We ran PBE+D3(BJ) on wurtzite aluminium nitride in P63mc (remark: doubtful: it includes the strain energy of another functional's geometry) and found that its formation energy is -1.50 eV/atom. When AlN (P63mc) is measured, the formation enthalpy is -318 kJ/mol (hexagonal, 298.15 K).
We ran PET-OMat-S (machine-learned potential) on Co1 Pb4 Y2 Zn4 in Pmm2 and found that its formation energy is -0.15 eV/atom.
We ran EAM (force field) on Al5 Ni1 in C2/m and found that its lowest optical phonon at the zone centre (negative if imaginary) is 102.5 cm⁻¹.
We ran PBE on Be2Zn2S3Se in P3m1 and found that its elastic Debye temperature is 408.1 K.
When SrCaRu2O6 in I-42m is calculated with SevenNet-l3i5 (machine-learned potential), the lowest optical phonon at the zone centre (negative if imaginary) is -121.4 cm⁻¹.
We ran PBE on Al6 Co1 Ni5 in P2/m and found that its volume is 12.0 Å³/atom.
We ran PET-OMat-S (machine-learned potential) on Al3 Sn1 Ti1 Zr3 in Pm and found that its volume is 19.4 Å³/atom.
When InGa2As3 in Imm2 (at 1.5 GPa) is calculated with GFN1-xTB (tight binding), the volume is 23.8 Å³/atom.